First-principles data

According to r2SCAN, U2CoC2H (Immm) has an occupation n_6d per U atom of 2.7, an occupation n_5f per U atom of 2.7, a mean energy of the filled uranium 5f states measured from the Fermi level of -0.95 eV, an occupation n_3d per Co atom of 7.7, a mean energy of the filled cobalt 3d states measured from the Fermi level of -2.40 eV and an occupation n_2p per C atom of 3.0.

According to r2SCAN, SnCuFeTi (F-43m) has an occupation n_5s per Sn atom of 1.4, a mean energy of the filled tin 5s states measured from the Fermi level of -9.05 eV, an occupation n_5p per Sn atom of 3.4 and a mean energy of the filled tin 5p states measured from the Fermi level of -4.17 eV.

According to r2SCAN, BiCa3O3Cl3 (Pnma) has an occupation n_6s per Bi atom of 1.6, a Bi 6s-band center vs. VBM (occupied states) of -7.62 eV, an occupation n_6p per Bi atom of 1.6, a Bi 6p-band center vs. VBM (occupied states) of -2.46 eV, an occupation n_2p per O atom of 5.2 and an O 2p-band center vs. VBM (occupied states) of -1.24 eV.

According to r2SCAN, Mg2Gd3Sb3O14 (R-3m) has an occupation n_5p per Sb atom of 1.1, a Sb 5p-band center vs. VBM (occupied states) of -4.68 eV, an occupation n_2p per O atom of 5.1 and an O 2p-band center vs. VBM (occupied states) of -2.18 eV.

According to r2SCAN, GaZnAg2 (P4/mmm) has an occupation n_4d per Ag atom of 9.8, a mean energy of the filled silver 4d states measured from the Fermi level of -5.59 eV, an occupation n_3d per Zn atom of 10, a mean energy of the filled zinc 3d states measured from the Fermi level of -8.04 eV, an occupation n_4s per Ga atom of 1.4 and a mean energy of the filled gallium 4s states measured from the Fermi level of -6.30 eV.

According to r2SCAN+rVV10, PaLi2Br6 (P-31m) has an occupation n_6d per Pa atom of 2.3, an occupation n_5f per Pa atom of 1.8, a Pa 5f-band center vs. VBM (occupied states) of -1.31 eV, an occupation n_4p per Br atom of 5.4 and a Br 4p-band center vs. VBM (occupied states) of -3.48 eV.

According to r2SCAN+rVV10, LaMgAuTe3 (P21/m) has an occupation n_5d per La atom of 2.0, an occupation n_4f per La atom of 0.2, a La 4f-band center vs. VBM (occupied states) of -1.70 eV, an occupation n_5d per Au atom of 9.7, an Au 5d-band center vs. VBM (occupied states) of -4.48 eV and an occupation n_5s per Te atom of 1.8.

At the r2SCAN+rVV10 level, TlCmTe2 (R-3m) shows an occupation n_5s per Te atom of 1.7, a Te 5s-band center vs. VBM (occupied states) of -10.99 eV, an occupation n_5p per Te atom of 4.4 and a Te 5p-band center vs. VBM (occupied states) of -2.46 eV.

According to r2SCAN, NiTh2B10 (Pbam) has an occupation n_2p per B atom of 2.4 and a mean energy of the filled boron 2p states measured from the Fermi level of -5.36 eV.

According to r2SCAN, Al4Ga4Zn (I4/mmm) has an occupation n_3d per Zn atom of 9.9, a mean energy of the filled zinc 3d states measured from the Fermi level of -7.95 eV, an occupation n_4s per Ga atom of 1.2, a mean energy of the filled gallium 4s states measured from the Fermi level of -5.54 eV, an occupation n_4p per Ga atom of 2.0 and a mean energy of the filled gallium 4p states measured from the Fermi level of -4.51 eV.

At the r2SCAN level, InPdTi (P6_3/mmc) shows an occupation n_5p per In atom of 2.5 and a mean energy of the filled indium 5p states measured from the Fermi level of -2.97 eV.

According to r2SCAN+rVV10, SbAs3Se6 (P2_1/m) has an occupation n_4p per Se atom of 4.3 and a Se 4p-band center vs. VBM (occupied states) of -2.84 eV.